First-principles data

Crystal  Symmetry  Case  Functional  Volume [Å³ per atom]
rhombohedral Sn5Ge2Si3  R3m  ε_[0001] = +1.5%, uniaxial  PET-MAD-S 1.6 (machine-learned potential)  28.2
rhombohedral SbFeO3  R3m  -  r2SCAN meta-GGA  13.0
MgMn5S3Se3  P3m1  +1.5% biaxial strain in the (10-10) plane  DFT (PBE)  24.6
orthorhombic Sn2GeSi  Pmm2  -  PET-MAD-S 1.6 (machine-learned potential)  28.0